Calculated properties

Within r2SCAN+U, Ni₃PtO₆ [R3] is found to have a sizes of spin moments (with spin-orbit coupling, Pt) of 0.17 μB and a net spin moment (with spin-orbit coupling) of 4.03 μB per formula unit.
Ni₂GaGe₂ [Pmmn] was studied in r2SCAN, where its electrons per atom (filled shells, Ni 3d) equals 8.9, its band centre from the Fermi level (filled shells, Ni 3d) equals -2.64 eV, its electrons per atom (filled shells, Ga 4s) equals 1.2, its band centre from the Fermi level (filled shells, Ga 4s) equals -7.69 eV, its electrons per atom (filled shells, Ga 4p) equals 2.2 and its band centre from the Fermi level (filled shells, Ga 4p) equals -5.18 eV.
CaNi [P6₃/mmc] was studied in r2SCAN+rVV10, where its states at the Fermi level equals 0.67 per eV per atom.
Within r2SCAN+rVV10, MgAsS₃ [C2/m] is found to have an energy above hull of 66 meV/atom, a cohesive energy of 3.52 eV/atom and a density of 2.98 g/cm³.